We ran rev-vdW-DF2//r2SCAN+rVV10 on the etch step (*O)2Si(OH)2 + H2O(g) → (*O)Si(OH)3 + *OH (H2O breaking the Si-O back bond; once the site has reacted with 1 H2O) on α-quartz SiO2(10-10) surface with 7.6 vicinal Si-OH groups per nm² (1.31 nm² slab model) (remark: not checked against measurements) and found that its pre-reaction adsorption energy (negative = favorable) is -0.63 eV, its relative energy of the product (separated reactants = 0) is 0.06 eV and its reaction energy E_rxn of product formation at the best site located, referenced to infinitely separated reactants is -0.31 eV.